[HSE06 on r2SCAN geometries] a-In–Ga–Zn–O with cation ratio In:Ga:Zn = 4:2:3, O atom (neighbours Ga at 1.93 Å (which has 4 O), In at 2.10 Å (3 O), In at 2.10 Å (5 O), Zn at 2.30 Å (5 O); 3.19 Å from the defect) at an O vacancy holding one H (charge 0; as H on metal; the missing O was bonded to 3 In and 1 Zn; nearest metals In at 1.9 Å, In at 2.4 Å, Zn at 2.5 Å, In at 2.6 Å and Zn at 3.6 Å) (remark: a learned potential made the glass; it may ionize in a larger cell; this form is never the stable one in HSE06): s-projected atomic spin population (PAW sphere) = 0.008 electrons, p contribution to the atom's net spin in its projector augmented-wave (PAW) sphere = 0.049 electrons
[harmonic transition-state theory on RPBE//rev-vdW-DF2] the reaction SiCl4* → SiCl3* + Cl* on Si-terminated tetragonal MoSi2(112) precovered with 4.0 N(CH3)2 per nm², 1.24 nm² cell (remark: the barrier may be too low, as DFT didn't follow the whole path; may be too fast, as any rise to the separated fragments isn't counted; the reactant is unbound in this method, so this means little): log10 of the forward rate constant in s⁻¹ at 200 °C = 1.3, log10 of the forward rate constant in s⁻¹ at 300 °C = 3.4, log10 of the forward rate constant in s⁻¹ at 400 °C = 4.9
[r2SCAN ΔSCF on r2SCAN+rVV10 geometries] hydroxyl-covered (0001) face of alpha-Al₂O₃ bearing 15.3 bridged OH groups per square nanometre, C atom (in a molecule with no bond to the surface; bonded to 3 H and C) of intact adsorbed EtCOOH, adsorbed at an areal density of 0.73/nm²: C 1s binding energy (referenced to the vacuum level of the adsorbate-free surface, calibrated to one measured line) = 290.08 eV
[HISS] hexagonal lanthanum(III) oxide (P-3m1, trigonal), La-site Co, total magnetic moment 5 μB for q = +3 and 6 μB for q = +2 (remark: the same atoms are lower as another defect; may be a broken-symmetry spin state; the spin is unsure): ΔQ in the one-dimensional configuration coordinate diagram (+3/+2) = 3.71 amu^½ Å, peak atomic displacement for the +3/+2 charge-state pair = 0.22 Å
[rev-vdW-DF2] bare W₂N(001) crystallizing in the tetragonal β-Mo₂N type, ordered monolayer of the amine C6H7N (R-NH2 → RNH2*, R = phenyl), coverage 3.64 molecules nm⁻², 2 per surface cell (remark: not checked against measurements): φ (uncoated substrate) = 4.23 eV
[RPBE + harmonic transition-state theory on rescaled r2SCAN geometries and vibrations] TiSi2 (Fddd), S migration by the interstitial mechanism, at rest S takes a site of Si and pushes that atom out, with a the shortest axis and c the longest, in the fastest direction, along [001] (remark: not checked against measurements; the lowest interstitial has a host atom off its site, which may take a high barrier to reach; most of the impurity would be trapped at vacancies, so a measured diffusivity would be lower): base-10 logarithm of the diffusivity D (m²/s) at 800 °C = -11.9, log10 of the diffusion pre-exponential factor D0 (m²/s) at 400 °C = -6.9
[transition-state theory with Eckart tunneling on PW6B95-D3(BJ)//ωB97X-D3(BJ)] formation of V(OH)Cl₃I from VOCl₃ and HI via gas-phase addition (remark: not checked against measurements; may be far slower at low pressure): log₁₀[k∞(100 °C)/(cm³ molec⁻¹ s⁻¹)] = -26.3, log₁₀[k∞(200 °C)/(cm³ molec⁻¹ s⁻¹)] = -23.6, log₁₀[k∞(300 °C)/(cm³ molec⁻¹ s⁻¹)] = -21.8, log₁₀[k∞(400 °C)/(cm³ molec⁻¹ s⁻¹)] = -20.5
[r2SCAN meta-GGA] amorphous In-Zn oxide (In:Zn = 1:5), O atom (bonded to 4 Zn; 2.69 Å from the defect) at interstitial H (charge +1; as a hydroxyl; nearest metals Zn at 2.4 Å, Zn at 2.5 Å, Zn at 2.5 Å, Zn at 2.6 Å and Zn at 2.6 Å) (remark: not checked against measurements; a learned potential made the glass; includes a lasting rearrangement of the glass; without the cell's charged background, about 0.2 eV higher per unit of positive charge; with the core hole its sign may differ): initial-state chemical shift of the O 1s binding energy from its mean in the defect-free film = -0.47 eV, initial-state O 1s core-level binding energy shift relative to the same atom in the defect-free structure = 0.15 eV
[G0W0@ωB97X-D3(BJ)//ωB97X-D3(BJ)] gaseous InCl(NEt2), name: chloro(diethylamido)indium (remark: not checked against measurements): EB of occupied level 13 (numbered from the HOMO, degenerate levels grouped) = 14.3 eV, EB of occupied level 14 (numbered from the HOMO, degenerate levels grouped) = 15.0 eV, EB of occupied level 15 (numbered from the HOMO, degenerate levels grouped) = 15.7 eV, EB of occupied level 16 (numbered from the HOMO, degenerate levels grouped) = 16.4 eV, EB of occupied level 17 (numbered from the HOMO, degenerate levels grouped) = 16.5 eV, EB of occupied level 18 (numbered from the HOMO, degenerate levels grouped) = 17.0 eV
[PBEsol on HSE06 geometries] rock-salt magnesium monoxide, Mg-site B complexed with a vacancy on the O sublattice, charge 0, spin 1/2, about Cs symmetry, nucleus: O with 5 Mg at 1.96 to 2.05 Å, 2.81 Å from the atom with the most spin, mean of 2 alike: ¹⁷O hyperfine coupling (Axx + Ayy + Azz)/3 = -26.3 MHz, uniaxial hyperfine constant b of the oxygen-17 nucleus (A∥ = a + 2b) = -4.70 MHz, ¹⁷O NQCC = 1.52 MHz, spin density integrated over the atom's Voronoi cell = 0.038 electrons
[ωB97M-V/C-PCM//B3LYP-D4] Ga–N bond cleavage in GaF₂(H₂O)-NHGa(OH)₂(H₂O) (a cluster model of GaN) by H₃PO₄ in aqueous solution, plus 3 explicit H2O, etchant conc. 1 M, route beginning with attachment of the incoming group to the metal (remark: this method missed its lab check; the metal has fewer neighbors than in many solids, so may react far more easily than its film; the metal may hold too few waters; ωB97M-V's barriers on metals are below measured ones; forms with a further bridge, which can be much lower, were left out): Gibbs free energy barrier at 25 °C (largest rise from the reactants or any preceding minimum) = 82.9 kJ mol⁻¹, base-10 logarithm of the per-bond Eyring rate in s⁻¹ at 25 °C and an etchant concentration of 1 mol L⁻¹ = -1.7
[HSE06 hybrid DFT] monoclinic hafnium dioxide, O-site F complexed with Hf-site Ti, charge 0, spin 1/2, on the O site with 3 Hf at a mean 2.08 Å, about C1 symmetry, nucleus: Hf with 7 O at 2.04 to 2.25 Å, 3.32 Å from the atom with the most spin (remark: hardly checked against measurements for such a metal; the isotropic part lacks core polarization): ¹⁷⁷Hf Fermi contact hyperfine interaction = 5.87 MHz, dipolar ¹⁷⁷Hf hyperfine coupling constant T (A∥ = a_iso + 2T) = 0.25 MHz
[PBEsol ΔSCF on r2SCAN+rVV10 geometries] bare Rh(111), O atom (in CO; bonded to C) of the adsorbed product of the step Ni(CO)4 → Ni(CO)3* + CO*, coverage 1.01 per nm² (remark: not checked against measurements; the product may have lower forms): BE(O 1s) + Φ(adsorbate-free surface) − BE(O 1s, O bonded to C in Ni(CO)₄ gas) = -4.60 eV
[HSE06 hybrid DFT] C (Fd-3m), B on C's site next to Be on C's site, in its lowest form at each charge (remark: the pair may not be bound): lowest principal value of the force dipole tensor at defect charge q = -2, Fermi level at the top of the valence band (positive when it dilates the crystal) = 10.4 eV, second-largest principal value of the elastic dipole tensor Pij at q = -2 with the Fermi level at the valence band edge (positive sign for expansion) = 20.6 eV, largest elastic dipole eigenvalue at charge -2, Fermi energy at the valence-band maximum (positive if the lattice expands) = 20.6 eV
[B3LYP-D4/C-PCM] first transition state in the aqueous oxidation of the Ge-Si bond of GeH(SiH3)(OH)-SiH3 (a cluster model of SiGe) by H2O2 with HF, 3 further explicit waters, etchant at 1 mol/L, its parts already together, multistep oxidation; at this point: Si-F forms and 2 H transfers: Ge–Si(leaving group) distance = 2.399 Å, absolute value of the imaginary frequency = 108 cm⁻¹
[LAK on r2SCAN geometries] a-In–Ga–Zn–O with cation ratio In:Ga:Zn = 2:1:2, In atom (with a share of the trapped electrons; neighbours O at 2.09, 2.16 and 2.19 Å; nearest metal Zn at 2.71 Å; 2.82 Å from the defect) at an O vacancy holding one H (charge -1; as H on metal; the missing O was bonded to 1 Ga and 3 Zn; nearest metals Zn at 1.7 Å, Ga at 2.1 Å, Zn at 2.5 Å, Zn at 2.8 Å and In at 2.8 Å) (remark: such values missed their lab check, which had only other elements; a learned potential made the glass; it may ionize in a larger cell; metals trap two of the electrons, and in HSE06 such forms are almost never as stable as charge +1): ¹¹⁵In quadrupole coupling C_Q (eQV_zz/h) = 287 MHz, electric field gradient asymmetry parameter = 0.04